## BiCsMg in #129
r2SCAN results
magnetic moment: 0.00 Bohr magnetons per atom

## Si3N4 in P6/m
r2SCAN results
area-weighted mean surface energy from the Wulff construction: 2.33 J/m2
proportion of the equilibrium particle surface occupied by the dominant facet type: 47 %
flatness of the minimum-surface-energy crystal shape: 1
elongation of the equilibrium crystal shape: 1.13
Wadell sphericity of the Wulff polyhedron: 0.93
ΔEf (5 nm particle): -0.941 eV/atom
experiment: Si3N4 (phase not stated): mean surface energy 1.8 J/m² (clean powder)

## CuHgTeBr in Pmma, (001) surface
r2SCAN+rVV10 results
E_vac − E_VBM: 5.54 eV

## PtRb2Te2 in #71
HSE06 results
theoretical minimum direct energy gap: 2.29 eV
theoretical fundamental gap including spin–orbit effects: 1.56 eV

## BC2La3N in #63
r2SCAN results
magnetic moment: 0.00 Bohr magnetons per atom

## potassium hexafluoromolybdate(III) in #206, (111) surface
r2SCAN results
E_vac − E_VBM: 3.44 eV

## NaRhSn in P4/nmm
r2SCAN results
heat of formation: -0.42 eV/atom

## Ca3IrN in #62
r2SCAN results
average volume per atom: 20.6 A^3/atom

## Ag2SeTe2 (101) in #166
r2SCAN+rVV10 results
E_surf: 0.49 J/m2

## O5PbSr4 in #79
HSEsol results
heat of formation: -2.49 eV/atom

## Er2La4O9 in #12
HSEsol results
heat of formation: -3.66 eV/atom

## ZnAlSiN3 in I-42d
r2SCAN+rVV10 results
bulk elastic modulus: 220 GPa

## Pd2Se4Si in #97
rev-vdW-DF2 results
theoretical band gap: 0.41 eV

## Mn5Ni2O12 in #10
r2SCAN+U results
bulk elastic modulus: 97 GPa

## N21Y17Zr2 in #12
r2SCAN results
mass density: 5.86 g/cm^3
decomposition energy ΔEd (compound minus competing phases): 80 meV/atom
cohesive energy per atom: 6.35 eV/atom
N(EF): 0.04 per eV per atom

## C4HfTiW2 in #186
r2SCAN results
rigidity modulus: 232 GPa
modulus of elasticity in tension: 561 GPa

## B3NaO9SrTl2 in #146
r2SCAN results
magnetic moment: 0.00 Bohr magnetons per atom

## C2CaO6Zn in #53
PBE0 results
theoretical minimum direct energy gap: 6.49 eV
mass density: 3.07 g/cm^3
experiment: C2CaO6Zn (minrecordite, R-3): density 3.45 g/cm³ (given as specific gravity)

## Cu3I3P4S3 in #62
HSE06 results
theoretical minimum direct energy gap: 2.50 eV

## MgN3PZn in #9
HSE06 results
theoretical band gap: 4.62 eV

## RaBa(O2)2 in C2/m, (100) surface
band alignment in G0W0 (on r2SCAN's bands) results
G0W0 ionization potential of the most stable surface: 6.05 eV
depth of the G0W0 quasiparticle conduction band edge below the vacuum level: 1.23 eV

## AlCaCoO4 in #62
r2SCAN results
average volume per atom: 9.4 A^3/atom

## AsFe3GaTa2 in #160
r2SCAN results
bulk elastic modulus: 223 GPa

## Br4Li2Sr (100) in #12
r2SCAN results
E_surf: 0.12 J/m2

## S4Sn3 in #14
HSE06+D3 results
theoretical band gap: 1.29 eV

## CaInNi5 in #166
r2SCAN results
remark: the magnetic order is undecided
largest site-resolved magnetic moment: 0.52 μ_B
magnetisation μ0M: 0.00 T
Fermi-level spin polarization magnitude: 0.00 %
ferromagnetic stabilization energy relative to the lowest competing magnetic order: -1 meV per magnetic atom

## Al3FeNbSc in #160
r2SCAN results
average vacancy-set energy: 2.23 eV

## perovskite cadmium hafnate
DD-RSH-CAM with spin-orbit coupling results
theoretical band gap: 4.97 eV

## Ba31Se32 in #38
r2SCAN+rVV10 results
bulk elastic modulus: 37 GPa

## AgCTi2 in #194
r2SCAN results
remark: the magnetic order is undecided
largest site-resolved magnetic moment: 0.11 μ_B
magnetisation μ0M: 0.11 T
Fermi-level spin polarization magnitude: 32 %

## PbF3 in P-31c, (0001) surface, atoms: as cut
r2SCAN+rVV10 results
ionization potential (semilocal DFT): 8.80 eV
EA (semi-local DFT): 5.32 eV

## Ca3Al2Te2O12 in I41/acd, (110) surface
r2SCAN results
remark: perhaps lowered by a distortion
E_surf: 1.18 J/m2